Simulation summary

the reaction of adsorbed Al(N(CH<sub>3</sub>)<sub>2</sub>)3 with adsorbed RhF<sub>6</sub> to give adsorbed Al(N(CH<sub>3</sub>)<sub>2</sub>)3F and RhF<sub>5</sub> on the Al/Rh-terminated (110) surface of RhAl was studied in RPBE//rev-vdW-DF2 (remark: the path may rise further; a lower minimum lies just before the saddle; only an estimate, as no saddle converged; further bonds break past the saddle; the top lies below the separated reactants or products), where its activation barrier from the separately adsorbed reactants equals -0.77 eV.

Within r²SCAN, off-center substitutional Cl at the Nb site in niobium trialuminide (I4/mmm) (tetragonal D0_22-ordered, space group I4/mmm (No. 139)) (remark: not checked against measurements) is found to have a formation energy relative to that of Cl's most stable site (extreme Al-rich limit, where a native defect costs no energy) of 0.00 eV, a formation energy relative to that of Cl's most stable site (extreme Nb-rich limit, where a native defect costs no energy) of 1.33 eV and a formation energy relative to that of Cl's most stable site (chemical potentials midway between their two extremes) of 0.00 eV.

Within r²SCAN, cleavage through a sheet of Nb on Cu sites in the (111) plane of Cu (Fm-3m) (4.52 Nb per nm² or 1 per 4 primitive cells of the plane, neutral cell, cut between atomic planes 2.06 Å apart) (remark: not checked against measurements) is found to have a change in the rigid work of separation per Nb atom (from the pure crystal's) of -0.04 eV, a peak traction (in rigid separation) of 22.0 GPa and a relative change in the peak traction (from the pure crystal's) of -1.1 %.

A C atom (bonded to 3 H and Ga) of intact adsorbed GaMe3 on clean C54-TiSi<sub>2</sub>(001) (adsorption density 0.64 nm⁻²) was studied in RPBE ΔSCF on r2SCAN+rVV10 geometries (remark: its lab check passed, but had no case like this; the thin slab distorts; the surface is metastable, as it has a lower form; at best metastable, as a reacted form is lower), where its core-level C 1s binding energy (from the Fermi level, calibrated to one measured line) equals 283.59 eV.

Within PBE0-D3(BJ)/SMD//B3LYP-D4, OH⁻-mediated Al–O bond scission in the Al<sub>2</sub>O<sub>3</sub> model cluster AlF<sub>2</sub>(H<sub>2</sub>O)-OAl(OH)<sub>2</sub>(H<sub>2</sub>O) in water (reactants plus 3 explicit H2O, etchant conc. 1 M, hydrolysis route) (remark: this method missed its lab check; includes the metal's uptake of water; the metal may hold too few waters; forms with a further bridge, which can be much lower, were left out) is found to have a Gibbs energy of the reactant complex relative to the separated reactants (25 °C) of -60.8 kJ/mol, a Gibbs energy of the transition state relative to the separated reactants (Al-O breaks, 25 °C) of -40.1 kJ/mol and a Gibbs energy of the product complex relative to the separated reactants (25 °C) of -59.8 kJ/mol.

An O atom (bonded to 3 Ga; 2.32 Å from the defect) at interstitial H (charge +1; as a hydroxyl; nearest metals Ga at 2.4 Å, Ga at 2.6 Å, Ga at 2.6 Å, Ga at 3.1 Å and Ga at 3.4 Å) in amorphous Ga2O3 was studied in r²SCAN (remark: not checked against measurements; a learned potential made the glass; includes a lasting rearrangement of the glass; without the cell's charged background, about 0.2 eV higher per unit of positive charge; with the core hole its sign may differ), where its initial-state O 1s binding-energy shift (relative to its element's mean in the defect-free film) equals 0.44 eV and its initial-state O 1s binding-energy shift (relative to the same atom without the defect) equals 0.29 eV.

the gas-phase reaction e + NHBr → NH + Br⁺ + 2e was studied in CCSD(T)//ωB97X-D3(BJ) (remark: not checked against measurements), where its thermochemical threshold energy at 0 K equals 13.77 eV.

Within scalar-relativistic r2SCAN, the In–Sn pair (neutral atoms, isolated) (lowest electronic state located, positive if the negative end points away from Sn) is found to have a dipole moment (0.35 Å apart) of -0.12 D, a dipole moment (0.4 Å apart) of -0.18 D, a dipole moment (0.45 Å apart) of -0.28 D, a dipole moment (0.5 Å apart) of -0.36 D, a dipole moment (0.6 Å apart) of 0.17 D and a dipole moment (0.7 Å apart) of 0.25 D.

Within ωB97X-D3(BJ), gaseous Mo(CO)4(NH3) (name: amminetetracarbonylmolybdenum) is found to have a shortest Mo-C distance (center to ligand) of 1.920 Å, a longest Mo-C distance (center to ligand) of 2.043 Å, a Mo-N distance of 2.333 Å, a smallest C-Mo-C angle of 87 degrees, a largest C-Mo-C angle of 172 degrees and a smallest C-Mo-N angle of 93 degrees.

Within optB88-vdW//r2SCAN+rVV10, the reaction imidazole → N2C3H3* + H* (by N-H scission) on amorphous Al<sub>2</sub>O<sub>3</sub> surface with an OH density of 7.2 nm⁻² (1.11 nm² surface unit cell) (remark: not checked against measurements; one patch of a glass that a learned potential made; the product is barely a minimum; the slab has a lower form) is found to have a reaction energy (from the separated reactants to the adsorbed products) of 0.26 eV.

MoNi3 (Pmmn) (with the a axis shorter than b) was studied in PBEsol (remark: not checked against measurements), where its electron-phonon coupling constant λ equals 0.298, its transport electron-phonon coupling constant λ_tr (along a) equals 0.322, its transport electron-phonon coupling constant λ_tr (along b) equals 0.290, its transport electron-phonon coupling constant λ_tr (along c) equals 0.317 and its logarithmic average phonon energy ω_log equals 22.1 meV.

Within r2SCAN ΔSCF on r2SCAN+rVV10 geometries, a C atom (bonded to H and 2 C) of intact adsorbed hexafluoroacetylacetone (enol) on bare TiN(100) (coverage 0.86 per nm²) (remark: its lab check passed, but had no case like this; at best metastable, as a reacted form is lower) is found to have a core-level C 1s binding energy (from the Fermi level, calibrated to one measured line) of 284.87 eV.

An As interstitial in ZB indium phosphide (each chemical potential set to the energy per atom of the pure element) was studied in HSE06 (remark: a lower state may be missing; not checked against measurements), where its formation energy with Fermi level at valence band top (charge +3) equals 1.96 eV.

Within r2SCAN+rVV10, the etch step F2(g) → F (on a further H) + F (on a further Si), with the surface's Si-H parted, which frees HF (the first reaction of F2 near the Si-Si back bond of (*Si)SiF3; once the site has reacted with 2 HF) on mono-H-terminated Si(111), one H per top-layer Si (surface unit cell of 1.15 nm²) (remark: this method missed its lab check on barriers; another bond may react more easily; no saddle was found) is found to have an activation barrier (from the start of the path) of 0.00 eV.

ScPdGa (Pnma) (r2SCAN structure, axes b < a < c) was studied in LAK + Boltzmann transport with a constant relaxation time (remark: the same calculation in r2SCAN missed its lab check on Hall coefficients for a constant mean free path; a component's sign depends on the scattering that is assumed; so anisotropic that a polycrystal's value can lie far from the mean), where its ordinary weak-field Hall coefficient at 295 K (negative if electron-like) (field along a) equals 5.14 ×10⁻¹⁰ m³/C, its ordinary weak-field Hall coefficient at 295 K (negative if electron-like) (field along b) equals 1.18 ×10⁻¹⁰ m³/C, its ordinary weak-field Hall coefficient at 295 K (negative if electron-like) (field along c) equals 0.764 ×10⁻¹⁰ m³/C and its ordinary weak-field Hall coefficient at 295 K (negative if electron-like) (averaged over directions) equals 2.36 ×10⁻¹⁰ m³/C.

Co/Si-terminated CoSi<sub>2</sub>(110) with one Si atom 3.8 Å below the surface replaced by O (O moves off-site on relaxation) was studied in r2SCAN+rVV10 on rescaled rev-vdW-DF2 geometries (remark: the same calculation in rev-vdW-DF2 missed its lab check on pure metals), where its substitution energy (O taken from gaseous H2O minus H2, Si returned to solid Si) equals 3.13 eV.